{"compound": "tetragonal InAlSb₂", "space_group": "P-4m2, #115", "system": "pair: Al In", "method": "PET-MAD, in a cluster expansion on structures that the potential relaxed and DFT didn't", "remark": "not scaled to DFT", "share of antisites at 1000 K by a learned potential's cluster expansion, scaled to DFT [%]": 50, "ordering energy by a learned potential's cluster expansion, scaled to DFT [meV per atom]": -4}